crystal & theory & energy relative to the starting structure [eV] \\
\hline
HfO2: the (−111) surface of monoclinic HfO2 with 4 H added and 1 O removed, structure a0c8d3 & PBEsol & -0.53 \\